Simulation summary

bare Mo(110), ordered monolayer of the thiol C12H23F3S (R-SH → RS* + ½ H2, R = 12,12,12-trifluorododecyl), 3.58 molecules per nm², 1 per cell
functional: BEEF-vdW on rev-vdW-DF2 geometries
remark: this kind of calculation missed its lab check; such changes were mostly too negative
change in work function on coating: -0.66 eV

pristine W(110), ordered monolayer of the carboxylic acid C11H5F17O2 (R-COOH → RCOO* + ½ H2, R = 1H,1H,2H,2H-perfluorodecyl), areal density 2.83 nm⁻², 1-molecule supercell
functional: BEEF-vdW on rev-vdW-DF2 geometries
remark: this kind of calculation missed its lab check; such changes were mostly too negative
change in work function on coating: -0.83 eV

bare Cu(111), ordered monolayer of the alkyne C8H6 (R-C≡CH → RCC* + ½ H2, R = phenyl), 5.21 molecules per nm², 2 per cell
functional: r2SCAN+rVV10 on rev-vdW-DF2 geometries
remark: this kind of calculation missed its lab check; such changes were mostly too negative
change in work function on coating: -1.92 eV

pristine GaN(10-10), ordered monolayer of the thiol C18H38S (R-SH → RS* + H*, R = octadecyl, H* on a surface anion), areal density 2.43 nm⁻², 2-molecule supercell
functional: r2SCAN+rVV10 on rev-vdW-DF2 geometries
remark: this kind of calculation missed its lab check; such changes were mostly too negative
change in work function on coating (the step in the vacuum level, with no band bending): -0.75 eV

clean monoclinic WO3(001), ordered monolayer of the thiol C8H18S (R-SH → RS* + H*, R = octyl, H* on a surface anion), areal density 3.69 nm⁻², 2-molecule supercell
functional: r2SCAN+rVV10 on rev-vdW-DF2 geometries
remark: this kind of calculation missed its lab check; such changes were mostly too negative; protons moved, so the layer isn't quite the equation's product
change in work function on coating (the step in the vacuum level, with no band bending): -1.86 eV

pristine Au(111), ordered monolayer of the thiol C2H6S (R-SH → RS* + ½ H2, R = ethyl), areal density 5.49 nm⁻², 2-molecule supercell
functional: r2SCAN+rVV10 on rev-vdW-DF2 geometries
remark: this kind of calculation missed its lab check; without the metal adatoms that real thiolates bind; such changes were mostly too negative; without the herringbone reconstruction
change in work function on coating: -1.42 eV

bare α-Al2O3(0001), ordered monolayer of the carboxylic acid C12H24O3 (R-COOH → RCOO* + H*, R = 11-hydroxyundecyl, H* on a surface anion), 2.56 molecules per nm², 1 per cell
functional: r2SCAN+rVV10 on rev-vdW-DF2 geometries
remark: this kind of calculation missed its lab check; such changes were mostly too negative
change in work function on coating (the step in the vacuum level, with no band bending): -1.84 eV

bare Ru(0001), ordered monolayer of the alcohol C12H26O (R-OH → RO* + ½ H2, R = dodecyl), 5.29 molecules per nm², 1 per cell
functional: BEEF-vdW on rev-vdW-DF2 geometries
remark: this kind of calculation missed its lab check; such changes were mostly too negative
change in work function on coating: -2.00 eV

pristine TiN(100), ordered monolayer of the thiol C11H24S (R-SH → RS* + ½ H2, R = undecyl), areal density 3.2 nm⁻², 2-molecule supercell
functional: rev-vdW-DF2
remark: this kind of calculation missed its lab check; such changes were mostly too negative
change in work function on coating: 0.72 eV

clean monoclinic ZrO2(-111), ordered monolayer of the carboxylic acid C19H38O2 (R-COOH → RCOO* + H*, R = octadecyl, H* on a surface anion), areal density 4.51 nm⁻², 2-molecule supercell
functional: rev-vdW-DF2
remark: this kind of calculation missed its lab check; such changes were mostly too negative
change in work function on coating (the step in the vacuum level, with no band bending): -1.33 eV

clean monoclinic HfO2(-111), ordered monolayer of the thiol C4H10S (R-SH → RS* + H*, R = butyl, H* on a surface anion), areal density 4.58 nm⁻², 2-molecule supercell
functional: rev-vdW-DF2
remark: this kind of calculation missed its lab check; such changes were mostly too negative; protons moved, so the layer isn't quite the equation's product
change in work function on coating (the step in the vacuum level, with no band bending): -0.75 eV

bare Ir(111), ordered monolayer of the phosphonic acid C12H27O3P (R-PO(OH)2 → RPO3H* + ½ H2, R = dodecyl), 3.93 molecules per nm², 1 per cell
functional: BEEF-vdW on rev-vdW-DF2 geometries
remark: this kind of calculation missed its lab check; such changes were mostly too negative
change in work function on coating: -1.92 eV

pristine Rh(111), ordered monolayer of the phosphonic acid C12H27O3P (R-PO(OH)2 → RPO3H* + ½ H2, R = dodecyl), areal density 4.02 nm⁻², 1-molecule supercell
functional: rev-vdW-DF2
remark: this kind of calculation missed its lab check; such changes were mostly too negative
change in work function on coating: -1.88 eV

anatase-type TiO2 with a clean exposed (101) plane, ordered monolayer of the phosphonic acid C8H19O3P (R-PO(OH)2 → RPO3H* + H*, R = octyl, H* on a surface anion), areal density 5.17 nm⁻², 2-molecule supercell
functional: r2SCAN+rVV10 on rev-vdW-DF2 geometries
remark: this kind of calculation missed its lab check; such changes were mostly too negative; protons moved, so the layer isn't quite the equation's product
change in work function on coating (the step in the vacuum level, with no band bending): -1.43 eV

pristine Cu2O(111), ordered monolayer of the sulfonic acid C6H6O3S (R-SO3H → RSO3* + H*, R = phenyl, H* on a surface anion), areal density 4.84 nm⁻², 3-molecule supercell
functional: BEEF-vdW on rev-vdW-DF2 geometries
remark: this kind of calculation missed its lab check; such changes were mostly too negative; a non-stoichiometric surface may be more stable; not every molecule is bonded to the surface; protons moved, so the layer isn't quite the equation's product; includes a rearrangement of the surface
change in work function on coating (the step in the vacuum level, with no band bending): -1.97 eV

pristine Co(0001), ordered monolayer of the amine C8H19N (R-NH2 → RNH2*, R = octyl), areal density 3.81 nm⁻², 1-molecule supercell
functional: rev-vdW-DF2
remark: this kind of calculation missed its lab check; such changes were mostly too negative
change in work function on coating: -2.59 eV